formula  space group  case  theory  remark  result
trigonal Ga$_{2}$InPAs$_{2}$  P3m1, no. 156  point defect Se$_\text{P}$ (site 2 of 2), substituted fraction x = 1/8  GGA-PBEsol  doubtful  substitution energy -0.04 eV
AgZnGaS3  Cm  (010) surface, 7.6 Å film  HISS  -  electron affinity 3.45 eV
tetragonal Pt$_{3}$NiSr$_{2}$Si$_{4}$  P$\bar{4}$m2, no. 115  -  r²SCAN  -  density of states within about 0.4 eV of the Fermi level 0.492 states/eV per atom
(10$\bar{1}$0) hexagonal Cu$_{2}$Si surface  P$\bar{6}$2m, no. 189  film thickness 4.0 Å  GGA-PBEsol  doubtful  density of states within about 0.2 eV of the Fermi level 0.494 states/eV per atom
Ca4Zn2Al  R-3m  (10-11) surface, 8.7 Å film  HSE06  doubtful: it includes the strain energy of another functional's geometry  surface energy 0.53 J/m²
NaSr2Ta3O9  P-3m1  neutral Ta vacancy (site 1 of 2), 30-atom cell, from the pure elements  GGA-PBEsol  -  formation energy 5.74 eV
rhombohedral Au$_{2}$Ti$_{2}$C  R$\bar{3}$m, no. 166  -  r²SCAN  -  volume 14.7 Å³ per atom
(100) orthorhombic Sn$_{2}$Ni$_{3}$Sb surface  Cmcm, no. 63  film thickness 17.7 Å  EV93  -  density of states within about 0.2 eV of the Fermi level 0.551 states/eV per atom
AgMgSr  -  film with its surfaces parallel to the (100) planes, approximately 9 Å thick, indexed in the ordered unit cell, with Cd on the outermost Ag sites  GGA-PBEsol  -  work function 3.11 eV
monoclinic Mn$_{2}$RaO$_{3}$  C2/m, no. 12  point defect V$_\text{Mn}$ (q = 0), supercell size: 36 atoms  HSE06  -  mean outward shift of the defect site's first shell of neighbours 0.305 Å; largest shift of a host atom 0.323 Å
Bi$_{2}$SbGaTe$_{6}$  -  freestanding sheet  LDA  -  electron affinity 5.11 eV
hexagonal Sn$_{2}$In$_{3}$RhLa$_{3}$  P$\bar{6}$2m, no. 189  -  MGGAC  -  density of states within about 0.2 eV of the Fermi level 0.344 states/eV per atom